{"compound": "isolated neutral Xe–Os diatomic system", "system": "lowest-energy state found, classical scattering from the repulsive branch, as a function of c.m. collision energy", "method": "scalar-relativistic MP2", "remark": "not checked against measurements; less sure, as one determinant describes the pair poorly", "momentum-transfer cross section at 100 eV [Å²]": 5.84, "momentum-transfer cross section at 300 eV [Å²]": 3.84, "momentum-transfer cross section at 1000 eV [Å²]": 2.21, "momentum-transfer cross section at 3000 eV [Å²]": 1.24}
{"compound": "amorphous In-Ga-Zn-O (In:Ga:Zn = 2:2:1)", "system": "O atom (bonded to 1 In, 2 Ga and 1 Zn; 3.78 Å from the defect) at interstitial H (charge +1; as a hydroxyl; nearest metals In at 2.4 Å, In at 2.6 Å, Ga at 2.7 Å, In at 3.1 Å and In at 3.3 Å)", "method": "r²SCAN", "remark": "such values missed their lab check; a learned potential made the glass; includes a lasting rearrangement of the glass", "¹⁷O C_Q [MHz]": -2.33, "quadrupolar asymmetry parameter ηQ": 0.84}